Calculated properties

HSE06-D3(BJ)//r2SCAN+rVV10 run on otherwise clean Ge(111)2×2 with adatoms, reaction CH3* + H* → CH4(g) (recombinative desorption) at an adatom and the nearest rest atom (Ge-CH3 and Ge-H), surface cell area 1.66 nm² (remark: not checked against measurements) finished: reaction energy to the separated products = 0.35 eV, energy change of reaction up to the adsorbed products = 0.22 eV, energy cost of desorbing the gaseous product from the surface = 0.13 eV
optB88-vdW//rev-vdW-DF2 run on the reaction CH2CO* → CH2C* + O* on Ni/Si-terminated NiSi(010) (axes b < a < c) (remark: not checked against measurements) finished: ΔE_rxn (species adsorbed separately) = -0.91 eV
r2SCAN+rVV10//rev-vdW-DF2 run on cyclo[CCHCH2CHCCHCH2CH](ads) + O(ads) → cyclo[CCCH2CHCCHCH2CH](ads) + OH(ads) on Pt(111) (remark: not checked against measurements) finished: ΔE_rxn (species adsorbed separately) = 0.20 eV
rev-vdW-DF2 run on the reaction RuCp2* → Ru(Cp)* + (Cp)* on Al/Ru-terminated RuAl(110) (remark: this method puts whole depositions too far uphill) finished: ΔE_rxn (species adsorbed separately) = -1.96 eV
r2SCAN+rVV10//rev-vdW-DF2 run on the reaction HfH(NH2)Cl* → HfHCl* + NH2* on Hf/N-terminated HfN(100) (remark: this method puts whole depositions too far uphill) finished: ΔE_rxn (species adsorbed separately) = 0.79 eV
r2SCAN+rVV10//rev-vdW-DF2 run on reaction HMe-amd* → Me-amd* + H* on Al-terminated NiAl(100), HMe-amd: N,N'-dimethylacetamidine, Me-amd: N,N'-dimethylacetamidinate (remark: not checked against measurements) finished: ΔE_rxn (species adsorbed separately) = -0.19 eV
HSE06-D3(BJ)//r2SCAN+rVV10 with a ωB97M-V cluster correction run on α-cristobalite SiO2(101) with 4.9 single silanols per nm², etch step (*O)SiF3 + HF(g) + NH3(g) → *OH + NH3(g) + SiF4(g) (HF breaking the last Si-O back bond, with NH3 as the proton's relay), 1.63 nm² cell (remark: not checked against measurements) finished: reaction energy from separated reactants to separated products = 0.10 eV, energy of reaction from infinitely separated reactants to surface-bound products prior to desorption = -0.99 eV, energy to remove the two co-adsorbed product molecules to the gas phase = 1.09 eV
r2SCAN+rVV10//rev-vdW-DF2 run on cod* → cyclo[CH2CH2CHCHCH2CHCHCH]* + H* step on a Rh(100) slab, cod: 1,5-cyclooctadiene (remark: not checked against measurements) finished: ΔE_rxn (species adsorbed separately) = -0.64 eV
r2SCAN+rVV10//rev-vdW-DF2 run on elementary step CCH2CHCCCHCHC* + O* → CCHCHCCCHCHC* + OH* on Ir(100) (remark: not checked against measurements) finished: ΔE_rxn (species adsorbed separately) = -0.29 eV
RPBE//rev-vdW-DF2 run on surface reaction Al(CH3)2BrCl* + ZrBr3* → Zr(CH3)Br3* + Al(CH3)BrCl* on Al-terminated D0_23-ZrAl3(110) (remark: this method puts whole depositions too far uphill) finished: ΔE_rxn (species adsorbed separately) = -0.52 eV
ωB97M-V//r2SCAN+rVV10 run on otherwise bare GaSb(110), reaction Cl* + H* → HCl(g) (recombinative desorption) at two bonded surface atoms (Ga-Cl and Sb-H), surface cell area 1.58 nm² (remark: not checked against measurements) finished: reaction energy to the separated products = 1.18 eV, energy change of reaction up to the adsorbed products = 0.85 eV, energy cost of desorbing the gaseous product from the surface = 0.33 eV
optB88-vdW//rev-vdW-DF2 run on the reaction CCCCC* → CCC* + C2* on Al/Cu-terminated η2-CuAl(001) (axes b < c < a) (remark: not checked against measurements) finished: ΔE_rxn (species adsorbed separately) = 1.32 eV
rev-vdW-DF2 run on adsorbed CH3CH2OH → adsorbed CH2CH2OH + adsorbed H on Ru(0001) bearing 3.1 Me-amd ligands per nm², 1.59 nm² cell, Me-amd: N,N'-dimethylacetamidinate (remark: not checked against measurements) finished: ΔE_rxn (species adsorbed separately) = 0.49 eV